| Formula | Case | Method | Remark | ¹¹⁵In isotropic hyperfine constant [MHz] | Axial hyperfine parameter b for indium-115 (with A∥ = a + 2b) [MHz] |
|---|---|---|---|---|---|
| cubic indium oxide | fluorine–hydrogen complex ($\mathrm{F_{i}}$–$\mathrm{H_{i}}$), charge +1, spin 1/2, about C1 symmetry, nucleus: In with 6 O at 2.08 to 2.27 Å, 2.27 Å from the atom with the most spin | DD-PBE0 on HSE06 geometries | the defect's images may have set the spin's place; the isotropic part lacks core polarization | -174 | -5.46 |